Calculated properties

crystal & space group & system & experiment & method & remark & result \\
\hline
Ta5Ru & C2/m & - & - & PET-OMat-S (machine-learned potential) & - & lowest Γ-point phonon frequency excluding acoustic modes (imaginary reported as negative) 112.7 cm-1 \\
rhombohedral Ga3YN4 & R3m & - & - & r2SCAN+D3(BJ)-ATM & - & lowest Γ-point phonon frequency excluding acoustic modes (imaginary reported as negative) 40.41 cm-1; mean electronic dielectric constant ε_∞ 6.275; mean long-wavelength refractive index 2.505 \\
BeS & P-3m1 & - & - & rev-vdW-DF2 & - & lowest Γ-point phonon frequency excluding acoustic modes (imaginary reported as negative) 161.6 cm-1; average lattice thermal conductivity at 300 K 60.60 W m-1 K-1; lattice thermal conductivity κ_⊥ (normal to c) at 300 K 89.20 W m-1 K-1; average κ_L at 300 K (isotopically pure) 61.97 W m-1 K-1 \\
orthorhombic NbTaCr & Imma & - & - & MACE-MPA-0 (machine-learned potential) & - & lowest Γ-point phonon frequency excluding acoustic modes (imaginary reported as negative) 88.68 cm-1 \\
rhombohedral CsInS2 & R-3m & - & - & PBEsol & - & lowest Γ-point phonon frequency excluding acoustic modes (imaginary reported as negative) 56.20 cm-1; mean electronic dielectric constant ε_∞ 6.047; mean long-wavelength refractive index 2.459 \\
tetragonal Zr3FeRh2 & P4/mmm & - & - & PBEsol & - & lowest Γ-point phonon frequency excluding acoustic modes (imaginary reported as negative) 64.42 cm-1 \\
orthorhombic InHI & Immm & - & - & r²SCAN & doubtful: it relaxed to a cell whose proportions differ from the given one's by over 8% & lowest Γ-point phonon frequency excluding acoustic modes (imaginary reported as negative) 26.28 cm-1; mean electronic dielectric constant ε_∞ 4.934; mean long-wavelength refractive index 2.221 \\
monoclinic Rb2YScSe4 & P2/m & +2.4% [001] uniaxial strain & - & r²SCAN & - & lowest Γ-point phonon frequency excluding acoustic modes (imaginary reported as negative) 59.72 cm-1; mean electronic dielectric constant ε_∞ 5.270; mean long-wavelength refractive index 2.296 \\
1T-PdSe2 & P-3m1 & - & - & vdW-DF2 & - & lowest Γ-point phonon frequency excluding acoustic modes (imaginary reported as negative) 108.3 cm-1 \\
tetragonal InGa2P3 & I-4m2 & external pressure of 4 GPa & - & PET-MAD-S 1.6 (machine-learned potential) & - & lowest Γ-point phonon frequency excluding acoustic modes (imaginary reported as negative) 71.85 cm-1; average lattice thermal conductivity at 300 K 52.20 W m-1 K-1; lattice thermal conductivity κ_⊥ (normal to c) at 300 K 59.72 W m-1 K-1; average κ_L at 300 K (isotopically pure) 54.98 W m-1 K-1 \\
HfZr4TiN6 & P4mm & - & - & PBEsol & - & lowest Γ-point phonon frequency excluding acoustic modes (imaginary reported as negative) 87.04 cm-1; basal-plane resistivity due to electron-phonon scattering at 300 K 19.42 μΩ-cm; ρ_c (phonon-limited, 300 K) 23.38 μΩ-cm; λ_e-ph 0.956; electron MFP at 300 K 4.147 nm \\
K3NbSeTe3 & R3m & - & - & r²SCAN & - & lowest Γ-point phonon frequency excluding acoustic modes (imaginary reported as negative) 46.44 cm-1; mean electronic dielectric constant ε_∞ 4.948; mean long-wavelength refractive index 2.224 \\
rhombohedral Nb2Co3Cu & R-3m & - & - & PBEsol & - & lowest Γ-point phonon frequency excluding acoustic modes (imaginary reported as negative) -92.97 cm-1 \\
In5P4Sb & Imm2 & -3.6% biaxial strain in the (100) plane & - & r²SCAN & - & lowest Γ-point phonon frequency excluding acoustic modes (imaginary reported as negative) 40.54 cm-1 \\
fluorite-type iron disilicide & - & +0.5% equibiaxial strain in (111) & - & HSEsol & - & lowest Γ-point phonon frequency excluding acoustic modes (imaginary reported as negative) 286.6 cm-1 \\
trigonal Sr3TiAl2O9 & P-3m1 & -0.5% equibiaxial strain in (0001) & - & r²SCAN & - & lowest Γ-point phonon frequency excluding acoustic modes (imaginary reported as negative) 132.6 cm-1 \\
triclinic In2AlGa3N6 & P1 & - & - & GFN1-xTB (tight binding) & - & lowest Γ-point phonon frequency excluding acoustic modes (imaginary reported as negative) 76.29 cm-1 \\
orthorhombic ScInZnSe3 & Cmcm & - & - & PBEsol & - & lowest Γ-point phonon frequency excluding acoustic modes (imaginary reported as negative) 23.39 cm-1 \\
trigonal AsSeCl & P3m1 & - & - & rVV10 & - & lowest Γ-point phonon frequency excluding acoustic modes (imaginary reported as negative) 97.75 cm-1 \\
rhombohedral PtNi & R-3m & - & - & PBEsol & - & lowest Γ-point phonon frequency excluding acoustic modes (imaginary reported as negative) 134.8 cm-1 \\
tetragonal Cd2La3In & P4/mmm & - & - & PBEsol & - & lowest Γ-point phonon frequency excluding acoustic modes (imaginary reported as negative) 55.65 cm-1 \\
tetragonal Mn2As (dimanganese arsenide) & P4/nmm & using the Mn2Sb cell parameters & - & PBEsol & - & lowest Γ-point phonon frequency excluding acoustic modes (imaginary reported as negative) 34.27 cm-1 \\
rhombohedral Li3MoO3F3 & R3 & +1% equibiaxial strain in (0001) & - & r²SCAN & - & lowest Γ-point phonon frequency excluding acoustic modes (imaginary reported as negative) 158.7 cm-1; mean electronic dielectric constant ε_∞ 2.824; mean long-wavelength refractive index 1.681; linear birefringence (e-ray index minus o-ray index) -0.133 \\
triclinic Sb4O7 & P-1 & using the Bi4O7 cell parameters & - & PBEsol & - & lowest Γ-point phonon frequency excluding acoustic modes (imaginary reported as negative) 27.65 cm-1; mean electronic dielectric constant ε_∞ 5.687; mean long-wavelength refractive index 2.385 \\
monoclinic Cd3ZnS3Te & Pm & - & - & LDA & - & lowest Γ-point phonon frequency excluding acoustic modes (imaginary reported as negative) 38.84 cm-1 \\
La2Cu2GeSi & P4mm & - & - & PBEsol & - & lowest Γ-point phonon frequency excluding acoustic modes (imaginary reported as negative) 80.24 cm-1; basal-plane resistivity due to electron-phonon scattering at 300 K 48.81 μΩ-cm; ρ_c (phonon-limited, 300 K) 188.7 μΩ-cm; λ_e-ph 0.357; electron MFP at 300 K 4.956 nm \\
anatase TiO2 & I41/amd & +1.5% uniaxial strain along [100] & unstrained TiO2 (anatase, I41/amd): electronic permittivity 6.25 (at 600 nm), refractive index 2.6 (at 589 nm, single value) & PBEsol+U & - & lowest Γ-point phonon frequency excluding acoustic modes (imaginary reported as negative) 166.0 cm-1; mean electronic dielectric constant ε_∞ 6.103; mean long-wavelength refractive index 2.470 \\
Be2Mg2OTe3 & P-4m2 & - & - & HSE06 & - & lowest Γ-point phonon frequency excluding acoustic modes (imaginary reported as negative) -542.0 cm-1 \\
1T-titanium ditelluride & P-3m1 & - & - & HSE06+D3(BJ) & - & lowest Γ-point phonon frequency excluding acoustic modes (imaginary reported as negative) 113.5 cm-1 \\
rhombohedral Nb2B & R-3m & using the Zr2B cell parameters & - & PET-OMAD-S (machine-learned potential) & - & lowest Γ-point phonon frequency excluding acoustic modes (imaginary reported as negative) -66.83 cm-1 \\
tetragonal Sc2MnAuC & P4/mmm & external pressure of 2 GPa & - & r²SCAN & not the ground state & lowest Γ-point phonon frequency excluding acoustic modes (imaginary reported as negative) 77.17 cm-1 \\
hexagonal Au3Ag3Al2 & P-62m & - & - & PBEsol & - & lowest Γ-point phonon frequency excluding acoustic modes (imaginary reported as negative) 52.23 cm-1; basal-plane resistivity due to electron-phonon scattering at 300 K 11.64 μΩ-cm; ρ_c (phonon-limited, 300 K) 8.851 μΩ-cm; λ_e-ph 0.275; electron MFP at 300 K 16.01 nm \\